DFT (PBE) predicts that α-Hf has a D$_{calc}$ of 13.14 g/cm3, an avg. NN distance r$_{NN}$ of 3.137 Å, a lattice parameter along the a axis of 3.208 Å, a cell length c of 5.064 Å and an average distance from the Hf site to its 12 nearest neighbors of 3.172 Å. Measurements on it find a density of 13.1 g/cm³ (α, 300 K) and a = 3.2, c = 5.08 Å (hcp, 298 K).